Simulation summary

Within transition-state theory on rev-vdW-DF2//r2SCAN+rVV10 (no better than guessing on published processes), the initial uptake of (2,4-dimethylpentadienyl)(ethylcyclopentadienyl)ruthenium after the inhibitor ethanol (100 Pa; a full layer wherever it stays) on bare TiN(100) against amorphous SiO2 terminated by 4.1 OH per nm² (precursor at 10 Pa) (remark: this method missed its lab check on sticking probabilities; first steps on ideal surfaces, not a film's selectivity; one patch of a glass that a learned potential made; the slab has a lower form; this approach missed its lab check on selectivity; uptake on SiO2 is rough; uptake on TiN(100) is rough) is found to have an orders of magnitude in uptake-rate ratio, TiN(100) over SiO2, at 250 °C of -57.2 and an orders of magnitude in uptake-rate ratio, TiN(100) over SiO2, at 350 °C of -49.0.